Task: estimate the DFT (r2SCAN) result for the Mg-Au-Zn compound MgAu₅Zn₆ (space group Immm).
Answer: volume 16 Å³ per atom

Q: What does DFT (r2SCAN) give for the Ta-Fe-Ru compound Ta₃Fe₂Ru (space group P4/mmm)?
A: The mean Bader basin volume (Ta) is 14.4 Å³, the mean Bader basin volume (Fe) is 13.9 Å³ and the mean Bader basin volume (Ru) is 18.2 Å³.

Q: What does DFT (r2SCAN) give for LaTeF (space group P6₃/mmc)?
A: The electron effective mass is 0.38 electron masses.

Q: What does DFT (r2SCAN) give for titanium palladium nitride (Ti₂PdN) (space group Cmcm)?
A: The colour CIELAB (L*) is 78, the colour CIELAB (a*) is 0.00, the colour CIELAB (b*) is 0.00 and the colour CIELAB (C*) is 0.00.

Q: What does DFT (r2SCAN) give for the V-Ni-Pd compound V₅NiPd₄ (space group P4/mmm)?
A: The resistivity times mean free path along worst axis is 11.3 ×10⁻¹⁶ Ω m².

Task: estimate the r2SCAN+rVV10 result for thallium yttrium neptunium selenide (Tl₂YNpSe₄) (space group P2/m).
Answer: hole mass (along b) 0.26 m_e

Experiment gives CaAl2O4 (monoclinic, P21/c) a density of 2982 kg/m³.
Task: estimate the DFT (r2SCAN) result for CaAl₂O₄ (monocalcium aluminate) (space group P2₁).
Answer: shear modulus 50.1 GPa, Young's modulus 126 GPa, Poisson ratio 0.26, density 2.94 g/cm³, hydrostatic bulk modulus 83.4 GPa and universal anisotropy index 0.26

Q: What does r2SCAN+rVV10 give for sodium yttrium plutonium selenide (Na₃YPu₂Se₆) (space group C2/m)?
A: The mean Bader charge (Na) is 0.86 e, the mean Bader charge (Y) is 1.96 e, the mean Bader charge (Pu) is 1.73 e and the mean Bader charge (Se) is -1.33 e.

Task: estimate the r2SCAN+U shifted to the HSE06 gap result for TiV₃(PO₄)₆ (space group R3).
Answer: computed onset above band gap 0.01 eV, onset of direct absorption at 10 per μm 3.29 eV, direct absorption at 589 nm 5.9 per μm and efficiency of an ideal solar cell 0.5 μm thick by direct absorption 14.1 %

Q: What does DFT (r2SCAN) give for the Zr-Fe-Au compound Zr₂FeAu (space group P4/mmm)?
A: The elastic constant (C11) is 176 GPa, the elastic constant (C12) is 88.2 GPa, the elastic constant (C13) is 113 GPa, the elastic constant (C33) is 176 GPa, the elastic constant (C44) is 21.4 GPa and the elastic constant (C66) is 24.7 GPa.

Task: estimate the DFT (r2SCAN) result for hafnium indium antimonide (Hf₂InSb₃) (space group P4̄m2).
Answer: reflectance (450 nm) 48 %, reflectance (550 nm) 43 %, reflectance (633 nm) 43 % and reflectance (650 nm) 44 %

Q: What does DFT (r2SCAN) give for Y3RhSn3Ge2 (space group P-62m)?
A: The plasma frequency is 3.81 eV, the rms Fermi velocity is 4.37 ×10⁵ m/s, the resistivity times mean free path is 16.6 ×10⁻¹⁶ Ω m², the lowest plasma frequency is 3.19 eV, the highest plasma frequency is 4.09 eV and the resistivity times mean free path along best axis is 14.5 ×10⁻¹⁶ Ω m².

Q: What does r2SCAN+rVV10 give for BaYTe₂F (space group P4/mmm)?
A: The bulk over shear modulus is 1.81, the longitudinal sound speed is 4.09 km/s, the transverse sound speed is 2.31 km/s, the mean sound speed is 2.57 km/s, the Debye temperature is 242 K and the minimum lattice thermal conductivity is 0.49 W/(m K).

Q: What does r2SCAN+U give for tin tantalum vanadium oxide (SnTaV₂O₈) (space group Cmmm)?
A: The states at the Fermi level is 0.13 per eV per atom.

Task: estimate the DFT (r2SCAN) result for the Ni-Rh-Zn compound NiRh₅Zn₄ (space group P4/mmm).
Answer: nearest neighbours (Ni–Rh) 2.54 Å and nearest neighbours (Rh–Zn) 2.57 Å

Task: estimate the r2SCAN+U result for CeCl₂F (space group C2/c).
Answer: electrons per atom (filled shells, F 2p) 5.4 and band centre from the valence band top (filled shells, F 2p) -5.13 eV

Q: What does DFT (r2SCAN) give for the Co-In compound CoIn₂ (space group P4/mmm)?
A: The colour CIELAB (L*) is 77, the colour CIELAB (a*) is -1, the colour CIELAB (b*) is 7 and the colour CIELAB (C*) is 7.

Task: estimate the r2SCAN+U result for MoP₂O₇ (space group C2/c).
Answer: electron mass (at 17° from [10−1]) 8.0 m_e, electron mass (along b) 12 m_e and electron mass (along [101]) 20 m_e

Task: estimate the r2SCAN+U result for EuFeP₂O₇ (space group P1̄).
Answer: electrons per atom (filled shells, Eu 5d) 0.8, band centre from the valence band top (filled shells, Eu 5d) -7.76 eV, electrons per atom (filled shells, Eu 4f) 7.0, band centre from the valence band top (filled shells, Eu 4f) -0.07 eV, electrons per atom (filled shells, Fe 3d) 6.2 and band centre from the valence band top (filled shells, Fe 3d) -6.09 eV

Task: estimate the DFT (r2SCAN) result for aluminate sodalite Sr₄Al₆O₁₂Se.
Answer: energy above hull 2 meV/atom, cohesive energy 6.08 eV/atom and density 3.21 g/cm³

Q: What does DFT (r2SCAN) give for LaHfNi2Si2 (space group P-3m1)?
A: The reflectance (450 nm) is 44 %, the reflectance (550 nm) is 42 %, the reflectance (633 nm) is 45 % and the reflectance (650 nm) is 45 %.

Q: What does DFT (r2SCAN) give for the Rh-Pt-In compound Rh₄Pt₈In (space group C2/m)?
A: The magnetisation is 0.36 T and the spin polarisation at Fermi level is 3 %.

Q: What does DFT (r2SCAN) give for KSbO3 (space group R-3)?
A: The electron effective mass is 0.46 electron masses.

Q: What does r2SCAN+rVV10 give for C₅H₁₂Cl₂N₄OZn (space group P1̄)?
A: The gap slope with pressure is -54.4 meV/GPa, the computed gap slope with log volume is 0.57 eV, the computed least direct gap slope with log volume is 0.05 eV and the hydrostatic bulk modulus is 10.4 GPa.

Task: estimate the r2SCAN+rVV10 result for La₄GeAs₂Se (space group P2/m).
Answer: mean Bader basin volume (La) 23.4 Å³, mean Bader basin volume (Ge) 36.7 Å³, mean Bader basin volume (As) 35.5 Å³ and mean Bader basin volume (Se) 34.3 Å³

Task: estimate the DFT (r2SCAN) result for Ag₂CuSbS₄ (space group I4̄2m).
Answer: interband ε2 (3 eV) 5.1 and interband ε2 (5 eV) 5.6

As measured, CaF2 (Fm-3m) has a band gap of 12.0 eV (298 K).
Task: estimate the hybrid DFT (HSE06) result for CaF₂ (calcium fluoride) (space group P6̄2m).
Answer: computed band gap 9.4 eV

Task: estimate the DFT (r2SCAN) result for the Pd-Zn-Al compound Pd₄Zn₅Al (space group C2/m).
Answer: mean Bader basin volume (Pd) 18.1 Å³, mean Bader basin volume (Zn) 12.1 Å³ and mean Bader basin volume (Al) 7.1 Å³

Task: estimate the r2SCAN+U result for orthorhombic gadolinium orthoferrite.
Answer: hole mass (along a) 2.2 m_e, hole mass (along b) 2.2 m_e and hole mass (along c) 2.3 m_e

Q: What does DFT (r2SCAN) give for the Sr-Ag-Sn compound SrAg₄Sn₂ (space group P4₂/mnm)?
A: The interband ε2 (3 eV) is 9.0 and the interband ε2 (5 eV) is 5.0.

Q: What does DFT (r2SCAN) give for LaIO5 (space group C2/c)?
A: The electron mass (normal to the bc plane) is 0.39 m_e, the electron mass (along b) is 0.62 m_e and the electron mass (along c) is 0.95 m_e.

Q: What does hybrid DFT (HSE06) give for CrMo₂Se₂S₄ (space group R3m)?
A: The computed band gap is 0.2 eV.